DFT results

Q: What does r2SCAN+rVV10 give for the band of the Si-O stretch of OH bonded to Si (mixed with the motion of the slab's own bonds; 2 modes per cell) at the reacting site before the step O-HfCl3* + iPrOH → O-HfCl2(OiPr)* + HCl (earlier: HfCl4 binds at O-H and loses Cl as HCl) on hydroxylated (101) face of α-cristobalite SiO2 with 4.9 OH nm⁻² present as single silanols (1.6 nm² cell) (remark: such values missed their lab check in r2SCAN+rVV10)?
A: The intensity-weighted average harmonic wavenumber is 983 cm^-1 and the harmonic freq. (deuterated, H → D) is 958 cm^-1.